{"formula": "baddeleyite-type hafnium(IV) oxide", "case": "N on the O site, O site, CN = 3 (Hf), d_avg = 2.08 Å, M = 0 μB (q = +1), 1 μB (q = 0)", "xc": "DFT-HSE06", "remark": "one charge is never the lowest (negative U); a lower electronic state was found; one vibration describes it poorly; the host also self-traps holes; such barriers missed their lab check, and real ones can be far lower", "classical hole trapping barrier from configuration-coordinate potential energy curves, defect charge 0 before capture [eV]": 0.15}
{"formula": "α-aluminum(III) oxide", "case": "O vacancy, net spin moment: 0 μB for charge +2, 1 μB for charge +1", "xc": "DFT-r2SCAN", "remark": "such barriers missed their lab check, and real ones can be far lower", "E_b,n (classical, CC diagram, q = +2 before capture) [eV]": 1.65, "Marcus barrier for electron capture in charge state +2 [eV]": 1.47, "classical hole trapping barrier from configuration-coordinate potential energy curves, defect charge +1 before capture [eV]": 0.22, "Marcus-theory energy barrier to hole capture, initial charge +1 [eV]": 0.19}
{"formula": "w-aluminium nitride", "case": "Ru on the Al site, net spin moment: 1 μB for charge +2, 0 μB for charge +1", "xc": "DD-r2SCAN", "remark": "from an extrapolated curve; such barriers missed their lab check, and real ones can be far lower", "classical hole trapping barrier from configuration-coordinate potential energy curves, defect charge +1 before capture [eV]": 0.19}
{"formula": "beta-gallium sesquioxide", "sg": "C2/m", "case": "Li on the Ga site, Ga site in a shell of 6 O, mean radius 2.00 Å, charge states -1 and -2 with net moments of 1 μB and 0 μB respectively, the -1 state being metastable", "xc": "HISS", "remark": "the host also self-traps holes; from an extrapolated curve; such barriers missed their lab check, and real ones can be far lower", "classical hole trapping barrier from configuration-coordinate potential energy curves, defect charge -2 before capture [eV]": 0.13}
{"formula": "4H-SiC", "sg": "P63mc", "case": "interstitial Rh, net spin 0 μB at charge +3 and 1 μB at charge +2", "xc": "HISS", "remark": "such barriers missed their lab check, and real ones can be far lower", "classical hole trapping barrier from configuration-coordinate potential energy curves, defect charge +2 before capture [eV]": 0.04, "Marcus-theory energy barrier to hole capture, initial charge +2 [eV]": 0.05}
{"formula": "quartz (silicon(IV) oxide)", "sg": "P3221", "case": "Si vacancy, total spin moment of 0 μB in the 0 charge state and 1 μB in the -1 charge state, with a metastable structure in the 0 charge state", "xc": "HISS", "remark": "may be a broken-symmetry spin state; one charge is never the lowest (negative U); one vibration describes it poorly; the carrier changes its orbital on the way; from an extrapolated curve; such barriers missed their lab check, and real ones can be far lower", "classical hole trapping barrier from configuration-coordinate potential energy curves, defect charge -1 before capture [eV]": 0.84}
{"formula": "hexagonal gallium mononitride", "case": "N antisite on the Ga site, net spin moment: 1 μB for charge +1, 0 μB for charge 0", "xc": "HISS", "remark": "the carrier moves to other atoms on the way, and a lower barrier may exist; from an extrapolated curve; such barriers missed their lab check, and real ones can be far lower", "classical hole trapping barrier from configuration-coordinate potential energy curves, defect charge 0 before capture [eV]": 2.03}
{"formula": "Si2N2O", "sg": "Cmc21", "case": "Zn on Si's site, net spin 3 μB at charge +1 and 2 μB at charge 0, in a metastable form at charge 0", "xc": "HISS", "remark": "the spin is unsure; such barriers missed their lab check, and real ones can be far lower", "classical hole trapping barrier from configuration-coordinate potential energy curves, defect charge 0 before capture [eV]": 0.00, "Marcus-theory energy barrier to hole capture, initial charge 0 [eV]": 0.00}
{"formula": "InGaZnO4 (indium gallium zinc oxide)", "sg": "P2/m", "case": "Sn–vacancy defect pair (Sn_In–V_O), ordered cation sublattice, In site [6 O, avg. 2.19 Å] and O site [1 Ga + 3 In, avg. 2.15 Å], net moment 0 μB (charge +3) and 1 μB (charge +2), charge +2 in a metastable configuration", "xc": "DFT-HSE06", "remark": "one charge is never the lowest (negative U); the pair isn't bound at some charges; one vibration describes it poorly; such barriers missed their lab check, and real ones can be far lower", "classical hole trapping barrier from configuration-coordinate potential energy curves, defect charge +2 before capture [eV]": 0.86}
{"formula": "diamond cubic Si", "sg": "Fd-3m", "case": "Au on Si's site next to C on Si's site, net spin 1 μB at charge 0 and 2 μB at charge -1", "xc": "DFT-r2SCAN", "remark": "the spin is unsure; such barriers missed their lab check, and real ones can be far lower", "E_b,n (classical, CC diagram, q = 0 before capture) [eV]": 0.18, "Marcus barrier for electron capture in charge state 0 [eV]": 0.26}
{"formula": "monoclinic zirconium(IV) oxide", "sg": "P21/c", "case": "Os on the Zr site, net spin moment: 1 μB for charge +3, 2 μB for charge +2", "xc": "DD-r2SCAN", "remark": "the host also self-traps holes; such barriers missed their lab check, and real ones can be far lower", "classical hole trapping barrier from configuration-coordinate potential energy curves, defect charge +2 before capture [eV]": 0.00, "Marcus-theory energy barrier to hole capture, initial charge +2 [eV]": 0.00}
{"formula": "zinc-blende SiGe", "sg": "F-43m", "case": "S on the Si site, ordered-alloy cell, N↑ − N↓ equivalent to 0 μB with defect charge +2 and 1 μB with defect charge +1", "xc": "DFT-HSE06", "remark": "such barriers missed their lab check, and real ones can be far lower", "classical hole trapping barrier from configuration-coordinate potential energy curves, defect charge +1 before capture [eV]": 1.23, "Marcus-theory energy barrier to hole capture, initial charge +1 [eV]": 1.17}